Calculated properties

ZrNbPd12Sb2 (zirconium niobium palladium antimonide) (No. 139) by r2SCAN+SOC (remark: doubtful: it includes the strain energy of another functional's geometry) => mixing enthalpy with respect to P4/mmm ZrPd6Sb and P4/mmm NbPd6Sb -1.335 meV atom⁻¹